Formula  Symmetry  Case  lab value  Theory  Remark  Ionization potential [eV]
CdGa4As4S(11-20) surface  R3m  terminated by CdGa4As4S over CdGa4As4S, from the bulk band edges  -  r2SCAN meta-GGA  -  5.17
Hg2ZnTe3(0 1 0) surface  Cc  terminated by HgZnTe over Te, from the bulk band edges  -  HSE06 hybrid DFT  -  5.37
ordered CuGa0.5Al0.5Se2(1 0 2) surface  I-42m  terminated by Cu2GaAlSe4 over Cu2GaAlSe4, from the bulk band edges  -  r2SCAN meta-GGA  -  5.07
3C-SiC(1 0 0) surface  F-43m  terminated by Si over C, from the bulk band edges  SiC (cubic, F-43m): ionisation energy 7 eV (photoemission threshold)  r2SCAN meta-GGA  -  6.61
Ca3V2O8(0 0 1) surface  C2/m  terminated by Ca over 3 O, from the bulk band edges  -  r2SCAN meta-GGA  -  4.56
MgH2Se2O8(0 1 1) surface  P21/c  terminated by O (out of HO) over a half-occupied layer of O, Se, H, H (out of HO) and 2 O, from the bulk band edges  -  HSE06 hybrid DFT  -  9.94
Nb2VO6(1 1 0) surface  P42/mnm  terminated by 3 O over Nb4V2O6, from the bulk band edges  -  HSE06 hybrid DFT  -  4.76
Mg2ZnMoN4(1 1 2) surface  I-42m  terminated by N over Mg2ZnMo, from the bulk band edges  -  r2SCAN meta-GGA  -  6.68
6H-A Ba3NiSb2O9(10-11) surface  -  terminated by a half-occupied layer of Ni over Ba2O5, from the bulk band edges  -  r2SCAN+U  -  5.42
BaZn(CO3)2  R-3  (01-12) surface, ending in O over C, O, O and BaZn, from the bulk band edges  -  r2SCAN meta-GGA  -  7.41
BaAg2SnSe2S2  C2  (10-1) surface, ending in SeS over Ag, from the bulk band edges  -  HSE06 hybrid DFT  -  5.07
La3AgSnS7  P63  (10-10) surface, ending in half a plane of Ag over 2 S, from the bulk band edges  -  r2SCAN meta-GGA  -  5.22
Ba2FeGe2O7(1 1 0) surface  P-421m  terminated by Ba over 2 O, from the bulk band edges  -  HSE06 hybrid DFT  -  3.21
Ba6Mg7F26(0 1 1) surface  Immm  terminated by BaF2 over F, BaF2 and Mg, from the bulk band edges  -  HSE06 hybrid DFT  -  8.47
PtGaTaO6(1 0 0) surface  P42nm  terminated by 3 O over PtGaTa, from the bulk band edges  -  HSE06 hybrid DFT  -  8.65
RbTbSe2(10-11) surface  R-3m  terminated by a half-occupied layer of Rb over Se, from the bulk band edges  -  r2SCAN+rVV10  4f levels left out  4.44
CuInSiTe4  I-4  (001) surface, ending in half a plane of Te over CuIn, from the bulk band edges  -  HSE06 hybrid DFT  -  4.97
AgGaSeS(0 1 1) surface  I212121  terminated by S over Ga, from the bulk band edges  -  HSE06 hybrid DFT  -  6.42
NiSeO3  Pnma  (001) surface, ending in O over 2 O, from the bulk band edges  -  HSE06 hybrid DFT  -  7.13
YMgScSe4(1 1 0) surface  Imma  terminated by a half-occupied layer of Mg over Se, from the bulk band edges  -  HSE06 hybrid DFT  -  5.98
KNaThF6(10-10) surface  P-3  terminated by F over a half-occupied layer of Na and F, from the bulk band edges  -  HSE06 hybrid DFT  -  9.27
SrRuF6(1 -1 0) surface  P-1  terminated by F over F and F, from the bulk band edges  -  HSE06 hybrid DFT  -  8.61
Si2ON2(1 1 0) surface  Cmc21  terminated by SiN over O, from the bulk band edges  -  r2SCAN meta-GGA  -  7.11
monoclinic CuNb2O6(0 0 1) surface  -  terminated by O over 2 O, from the bulk band edges  -  r2SCAN meta-GGA  -  7.53
Hf3Ni4Sb4  I-42m  (101) surface, ending in Ni over HfSb and Ni, from the bulk band edges  -  r2SCAN meta-GGA  -  4.47
Cs2KCoF6(1 1 0) surface  Immm  terminated by KCoF4 over F, from the bulk band edges  -  r2SCAN+U  -  7.13
Cd2Ge2AsP3  C2  (11-1) surface, ending in As over CdGe, from the bulk band edges  -  HSE06 hybrid DFT  -  5.47
orthorhombic FeSe2(0 1 0) surface  -  terminated by Se over Fe, from the bulk band edges  -  HSE06 hybrid DFT  -  5.31
double perovskite Sr2CaWO6(1 0 -1) surface  P21/c  terminated by O over O and O, from the bulk band edges  -  r2SCAN meta-GGA  -  6.38
BaNi2S4(1 0 0) surface  P21/m  terminated by S over S and 2 Ni, from the bulk band edges  -  HSE06 hybrid DFT  -  6.14
GdBi2O4I(0 0 1) surface  P4/mmm  terminated by a half-occupied layer of I over Bi, from the bulk band edges  -  HSE06 hybrid DFT  -  7.15
ZnSbAsO6(10-13) surface  P-31c  terminated by a half-occupied layer of O over O, As, O, Zn, O, As, O, 2 O and SbO2, from the bulk band edges  -  r2SCAN meta-GGA  -  8.62